DFT results

AgBiSn2Se4 (Cmmm) was studied in r²SCAN+rVV10, where its E<sub>f</sub> equals -0.4 eV/atom.